Computed values

Compound & System & Functional & Remark & log10 uptake-rate ratio, Cu(111) over SiOCH, at 150 °C (lower bound) & log10 uptake-rate ratio, Cu(111) over SiOCH, at 250 °C (lower bound) & log10 uptake-rate ratio, Cu(111) over SiOCH, at 350 °C (lower bound) & Upper bound of log_10(r_Cu(111)/r_SiOCH), r = uptake rate, at 150 °C & Upper bound of log_10(r_Cu(111)/r_SiOCH), r = uptake rate, at 250 °C & Upper bound of log_10(r_Cu(111)/r_SiOCH), r = uptake rate, at 350 °C \\
\hline
adsorbate-free Cu(111) against model SiOCH (methylated a-SiO₂, 2.8 Si-bound CH₃ and 1.4 OH per square nanometre) & initial uptake of bis(ethylcyclopentadienyl)ruthenium after the inhibitor hexamethyldisilazane (100 Pa; a layer with a one-molecule gap in each cell wherever it stays, which leaves SiOCH with none), 10 Pa precursor partial pressure & transition-state theory on rev-vdW-DF2//r2SCAN+rVV10 (no better than guessing on published processes) & this method missed its lab check on sticking probabilities; first steps on ideal surfaces, not a film's selectivity; one patch of a glass that a learned potential made; the limits are for a further step that takes 1 s or no time; the slab may have a lower form; this approach missed its lab check on selectivity; uptake on Cu(111) may be too high; uptake on SiOCH may be too high & 12.1 & 11.2 & 8.9 & 17.2 & 13.0 & 10.4 \\